Simulation summary

Within DFT (r2SCAN), a film with its surfaces parallel to the (110) planes of K2CuO2 (about 11 Å thick, orientation given in the ordered crystal's axes, with mercury in place of the outermost copper) is found to have an ionization energy of 3.88 eV.
The (11-20) surface plane of MgCd4S3Se2 (space group R3m, rhombohedral) (8.3 Å slab) was studied in MS0, where its ionization energy equals 6.06 eV.